First-principles data

Within r²SCAN+rVV10, 2H-SnS2 is found to have a hole mass (harmonic mean over directions) of 1.335 m_e.
GaZr2 (I4/mcm) (keeping the Zr2Ni lattice) was studied in DFT-PBEsol, where its resistivity times mean free path, ρλ (along c) equals 8.590 10⁻¹⁶ Ω m².